Computed values

* Mg$_{4}$Pd$_{2}$GaAl intermetallic in P$\bar{6}$m2, No. 187: r2SCAN E$_{form}$ -0.51 eV atom⁻¹